DFT-r2SCAN run on double perovskite CuIrO6Sr2(100) slab, d_slab = 8.0 Å (remark: not the ground state) finished: net spin moment = 0.3 Bohr magnetons per atom
DFT-HSE06 run on rhombohedral CoLa2NiO6(11-20) slab (space group R-3, No. 148), d_slab = 8.1 Å finished: net spin moment = 0.4 Bohr magnetons per atom
DFT-HSE06 run on orthorhombic AsCrPd(010) slab (space group Pnma, No. 62), d_slab = 7.5 Å finished: net spin moment = 1.1 Bohr magnetons per atom
WC run on hexagonal Fe3VZr2 (space group P63/mmc, No. 194) (remark: doubtful) finished: net spin moment = 0.5 Bohr magnetons per atom
r2SCAN+rVV10 run on tetragonal Ge4VW(110) slab (space group P4/mmm, No. 123), d_slab = 9.3 Å finished: net spin moment = 0.3 Bohr magnetons per atom
DFT-PBEsol run on tetragonal CoMg2MnN2Ni4 (space group I4/mmm, No. 139) (remark: not the ground state) finished: net spin moment = 0.4 Bohr magnetons per atom
WC run on trigonal Hf4Ni9Ti5 (space group P31m, No. 157) finished: net spin moment = 0.1 Bohr magnetons per atom
DFT-PBEsol run on GdBiO3 (space group Cm) finished: net spin moment = 1.4 Bohr magnetons per atom
PBEsol+SOC run on hexagonal RuSnU (space group P-62m, No. 189) finished: net spin moment = 0.4 Bohr magnetons per atom
DFT-PBEsol run on rhombohedral chromium diboride(11-20) slab (space group R-3m, No. 166), d_slab = 7.2 Å finished: net spin moment = 0.2 Bohr magnetons per atom
HISS run on tetragonal CoPt2(100) slab (space group I4/mmm, No. 139), d_slab = 4.0 Å finished: net spin moment = 1.1 Bohr magnetons per atom
DFT-HSE06 run on orthorhombic Gd2Mg3Ni2(110) slab (space group Cmmm, No. 65), d_slab = 7.6 Å finished: net spin moment = 2.1 Bohr magnetons per atom